Calculated properties

[DFT (PBEsol)] strontium silicide Sr2Si (Pnma): bulk modulus B0 = 31 GPa
[DFT (PBEsol)] NaCl-type LaSb: bulk modulus B0 = 57 GPa [expt.: bulk modulus = 71.5 GPa]